{"compound": "rhombohedral In4N3Sb", "space_group": "R3m, #160", "method": "GGA-PBEsol", "lowest optical phonon frequency at Γ (imaginary shown as negative) [cm⁻¹]": 23.88}
{"compound": "tetragonal PtB (platinum monoboride)", "space_group": "P4/nmm, #129", "method": "GGA-PBEsol", "300 K lattice-scattering resistivity along c [μΩ·cm]": 28.28, "EPC constant λ": 0.647}